Simulation summary

r2SCAN+rVV10 run on Ag-doped tetragonal (P42/nmc) HfO2 with Ag on 6.25% of cation sites and compensating vacancies on 4.69% of O sites, zero external stress, random alloy modelled by one Hf30Ag2O61 SQS (remark: the tetragonal cell is distorted, and is tetragonal only on average) finished: effective coordination number of Ag = 6.4, mean bond length at Ag sites = 2.478 Å, effective coordination number of Hf = 6.6, mean bond length at Hf sites = 2.128 Å, effective coordination number of O = 3.4, mean bond length at O sites = 2.137 Å